Calculated properties

crystal & system & theory & minimum O-Rh distance [Å] & Bader charge qB of the O impurity [e] & atomic volume of the O solute (Voronoi) [Å^3] \\
\hline
interstitial O at the Σ27 35.4° asymmetric GB (1 -4 1)/(-11 -4 5) in fcc Rh & MLIP stability rank 18/146 (rank 1 most stable), solute coverage 1.09 atoms/nm² & r2SCAN & 2.01 & -0.90 & 11.0 \\